Computed values

- Ag<sub>3</sub>ZrNbS<sub>5</sub> (silver zirconium niobium sulfide) [Pc, no. 7]: r2SCAN+rVV10 formation energy from the elements -0.9 eV/atom
- ZnSbCl7 [C2/m]: r2SCAN+rVV10 formation energy from the elements -1.0 eV/atom
- Bi<sub>2</sub>Sb<sub>3</sub>P<sub>3</sub> [P-1, no. 2]: r2SCAN+rVV10 formation energy from the elements 0.0 eV/atom
- Ag<sub>2</sub>BiSnO<sub>6</sub> (silver bismuth tin oxide) [C2, no. 5]: r²SCAN formation energy from the elements -0.8 eV/atom
- γ-vanadium dihydride [Fm-3m, no. 225], no spin: r²SCAN formation energy from the elements -0.2 eV/atom
- NaCa<sub>6</sub>Mn<sub>7</sub>Te<sub>14</sub> (sodium calcium manganese telluride) [P2/c, no. 13]: r²SCAN formation energy from the elements -1.1 eV/atom
- KBe<sub>16</sub>Sb<sub>5</sub>O<sub>28</sub> [Cmm2, no. 35]: r²SCAN formation energy from the elements -2.5 eV/atom
- InGa<sub>2</sub>Ge<sub>3</sub> (indium gallium germanide) [Cm, no. 8]: r²SCAN formation energy from the elements 0.0 eV/atom
- Ni3Mo8N12 [C2/m]: r²SCAN formation energy from the elements -0.4 eV/atom
- Ti<sub>2</sub>Mn<sub>2</sub>H (titanium manganese hydride) [P4/mmm, no. 123]: r²SCAN formation energy from the elements -0.2 eV/atom
- ScTeI7 [P-1]: r2SCAN+rVV10 formation energy from the elements -0.7 eV/atom
- V3MnO [Pm-3m], no spin: r²SCAN formation energy from the elements -0.6 eV/atom
- DyFeC (dysprosium iron carbide) [P4<sub>2</sub>/mmc, no. 131]: r²SCAN formation energy from the elements -0.3 eV/atom
- WO<sub>3</sub>(NO)(NO<sub>3</sub>) [Cm, no. 8]: r2SCAN+rVV10 formation energy from the elements -0.9 eV/atom
- Cu<sub>2</sub>HgBe<sub>2</sub>O<sub>6</sub> (copper mercury beryllium oxide) [P1, no. 1]: r2SCAN+rVV10 formation energy from the elements -1.4 eV/atom
- CuCd<sub>3</sub>O<sub>4</sub> (copper cadmium oxide) [C2/m, no. 12]: r2SCAN+U formation energy from the elements -1.1 eV/atom